First-principles data

r2SCAN+rVV10 gives Fddd TiSi2(001) on Cmc21 Si2N2O(110), fit 4 a shortest interatomic distance across the interface of 1.82 Å and a dipole-induced potential shift at the interface of -0.611 eV.